DFT results

Be$_2$MgN$_2$ (P$\bar{3}$m1)
functional: r²SCAN
lowest zone-center optical phonon frequency (negative if imaginary): 329.3 cm-1
average electronic part of the relative permittivity: 4.370
directionally averaged long-wavelength refractive index: 2.090
birefringence Δn (n$_e$ − n$_o$): 0.060

LiAsBr$_4$ (R$\bar{3}$m)
functional: PBE+D3(BJ)
lowest zone-center optical phonon frequency (negative if imaginary): -50.06 cm-1

rutile stannic oxide (P4$_2$/mnm)
functional: GGA-PBEsol
lowest zone-center optical phonon frequency (negative if imaginary): 103.4 cm-1

AlGa$_4$P$_5$ (R3m)
functional: GGA-PBEsol
lowest zone-center optical phonon frequency (negative if imaginary): 58.07 cm-1

Mg2Si (Fm-3m)
functional: PET-OMat-S (machine-learned potential)
lowest zone-center optical phonon frequency (negative if imaginary): 256.9 cm-1

SnSSe, two-dimensional (2D) nanosheet
functional: GGA-PBE
lowest zone-center optical phonon frequency (negative if imaginary): -102.1 cm-1

AlScLa$_2$O$_6$ (P4/mmm), at 5 GPa
functional: r²SCAN
lowest zone-center optical phonon frequency (negative if imaginary): -95.75 cm-1

ZnHgS$_2$ (P3m1)
functional: PET-OMat-S (machine-learned potential)
lowest zone-center optical phonon frequency (negative if imaginary): 44.50 cm-1